formula	space group	theory	result
CuFeI$_2$Cl$_2$	C2, monoclinic	r2SCAN+U+rVV10	mean atomic volume 30.2 Å³/atom
Sr3Sc4O9	R3	r²SCAN	B$_0$ 133 GPa
Ca$_2$LaFe$_2$GaO$_8$	Pm, monoclinic	r2SCAN+U shifted to the HSE06 gap	RI (long-wavelength limit) 2.03; electronic dielectric constant 4.14; refractive index at 589 nm 2.09; long-wavelength birefringence 0.044; birefringence at 589 nm 0.052; Abbe no. 24
K$_2$Cd$_3$SnP$_4$	Cm, monoclinic	r2SCAN+rVV10	mean atomic volume 25.5 Å³/atom
CsYSe$_2$	P6$_3$/mmc, hexagonal	r2SCAN+rVV10	valence-band hole effective mass within the ab plane 0.65 m0; hole effective mass along [001] 27 m0
NbVMn	Amm2, orthorhombic	r²SCAN	B$_0$ 151 GPa
CaRhCu	Imma	r²SCAN	magnetic moment per atom 0.00 Bohr magnetons per atom
K$_2$PdPo$_2$	Immm, orthorhombic	r2SCAN+rVV10	electric field gradient (EFG) V$_{zz}$ at potassium nuclei 1.16 ×10²¹ V/m²; asymmetry parameter of the electric field gradient at K 0.66; absolute value of eQV_zz/h at the potassium nucleus 1.69 MHz; max. NQR freq. (K) 0.906 MHz; electric field gradient (EFG) V$_{zz}$ at polonium nuclei -67.7 ×10²¹ V/m²; asymmetry parameter of the electric field gradient at Po 0.17
Rh$_3$Te$_2$	Cmcm, orthorhombic	r²SCAN	unscreened Drude ħω_p 3.73 eV; unscreened plasma energy (minimum over polarisation directions) 3.04 eV; plasmonic figure of merit −ε′/ε″ at 633 nm 0.03; α$_s$ (opaque sample) 41 %; luminous transmittance of a 10 nm thick film 24 %; mean imaginary part of the interband dielectric function from 800 to 2500 nm 34
K$_3$Mn$_2$SnBr$_9$	P-3m1, trigonal	r2SCAN+U+rVV10	electric field gradient (EFG) V$_{zz}$ at manganese nuclei 0.181 ×10²¹ V/m²; asymmetry parameter of the electric field gradient at Mn 0.00; absolute value of eQV_zz/h at the manganese nucleus 1.45 MHz; max. NQR freq. (Mn) 0.434 MHz; electric field gradient (EFG) V$_{zz}$ at tin nuclei -1.45 ×10²¹ V/m²; asymmetry parameter of the electric field gradient at Sn 0.00
ScRhPtAu	Pmmm, orthorhombic	r²SCAN	B$_0$ 188 GPa
Hf$_2$ZrNi$_2$Pd$_2$As$_4$	Pm, monoclinic	HSE	computed electronic band gap E$_g$ with SOC included 0.00 eV